With r2SCAN, we obtain for the (100) surface of CaPt4Sn12 (space group Im-3) a work function of 4.21 eV.